First-principles data

C7H4F2Se [P21/m] by DFT-LDA -> calculated lowest direct bandgap 1.201 eV
HfSi₅N₈ [I-4], +1% isotropic strain within the (001) plane by HSE06 hybrid DFT -> calculated lowest direct bandgap 4.870 eV, strain energy 1.970 meV per atom, ⟨σ_∥⟩ (tension positive) 3.157 GPa
GaAl₂P₂As [P3m1] by B3PW91 -> calculated lowest direct bandgap 2.563 eV
ordered Cd₀.₇₅Mg₀.₂₅S₀.₅Te₀.₅ [Pm] by r2SCAN meta-GGA -> calculated lowest direct bandgap 0.757 eV
rhombohedral LaAlO₃, -1% isotropic strain within the (10-10) plane by rev-vdW-DF2 -> calculated lowest direct bandgap 3.779 eV [experiment: unstrained LaAlO3 (perovskite, R-3c): band gap 5.6 eV]
Cs2ZnSi [Cmcm], -1% biaxial strain in the (001) plane by HSE06 hybrid DFT -> calculated lowest direct bandgap 1.000 eV, orientationally averaged effective hole mass (harmonic average) 0.647 mₑ, strain energy 0.592 meV per atom, ⟨σ_∥⟩ (tension positive) -0.249 GPa
Cd₃Hg₂ZnTe₆ [P3m1] by HSEsol -> calculated lowest direct bandgap 0.749 eV
Rb₂PdH₆ [Fm-3m], +0.5% isotropic strain within the (001) plane by vdW-DF-C09 -> calculated lowest direct bandgap 3.789 eV